Calculated properties

| Crystal | Space group | Theory | Remark | Magnetic moment per atom [μ_B/atom] |
|---|---|---|---|---|
| orthorhombic SnBa4TeS4 | Pmn2_1 | r²SCAN | - | 0.00 |
| CuSO4 | C2/c | r2SCANh | - | 0.00 |
| triclinic FeLi2O3 | P-1 | r2SCAN+U | - | 0.00 |
| CsBrCl2 | Pa-3 | r²SCAN | - | 0.00 |
| rhombohedral KAs2O3Cl | R3m | r2SCAN+rVV10 | - | 0.00 |
| tetragonal Tl2CsF3 | I4/mmm | r2SCAN+rVV10 | - | 0.00 |
| trigonal Hg3BiI3 | P31m | r2SCAN+rVV10 | - | 0.00 |
| cubic AuRbI2 | Pa-3 | r2SCAN+rVV10 | - | 0.00 |
| monoclinic RhLiF4 | C2/m | r2SCAN+rVV10 | - | 0.00 |
| orthorhombic ZnCa2Ge | Amm2 | r²SCAN | - | 0.00 |
| monoclinic MnCuLiSe2 | P2/m | r²SCAN | - | 0.00 |
| Zr3Te4 | R-3m | r2SCAN+rVV10 | - | 0.00 |
| Ge5As4 | C2/m | r²SCAN | - | 0.00 |
| cubic germanium | Ia-3 | r²SCAN | - | 0.00 |
| tetragonal Yb2Ca2Sb2O | I4/mmm | r2SCAN+rVV10 | - | 0.00 |
| trigonal Ag15Ni2O3 | P-3m1 | PBEsol | - | 0.00 |
| monoclinic PtBiTe5Br3 | Cc | r2SCAN+D4 | - | 0.00 |
| monoclinic (C2H8N)2(Br2)Cl2 | C2/m | r2SCAN+rVV10 | - | 0.00 |
| brucite Mg(OH)2 | P-3m1 | HSE06+D3 | - | 0.00 |
| hexagonal VCsF3 | P6_3/mmc | r²SCAN | - | 0.00 |
| rhombohedral BiK3F6 | R3 | HSE06 | - | 0.00 |
| BaSrTc2O6 | Fm-3m | r²SCAN | - | 0.00 |
| rock-salt lutetium monotelluride | - | r2SCAN+rVV10 | - | 0.00 |
| trigonal PtAgKF6 | P312 | r²SCAN | - | 0.00 |
| SrHf3O7 | Cm | r²SCAN | - | 0.00 |
| rhombohedral ScNdRb2Se4 | R3m | r2SCAN+rVV10 | 4f moments left out | 0.00 |
| Gd2SBr2 | R-3m | r2SCAN+rVV10 | - | 0.00 |
| tetragonal SnTa6Si2 | I4/mcm | r²SCAN | - | 0.00 |
| orthorhombic Pt2AcSi | Cmcm | r²SCAN | - | 0.00 |
| rhombohedral Ni2LaSi | R-3m | PBE | - | 0.00 |
| trigonal RhTeI | P3m1 | r2SCAN+D4 | - | 0.00 |
| orthorhombic calcium fluoroberyllate | Fmm2 | PBE | - | 0.00 |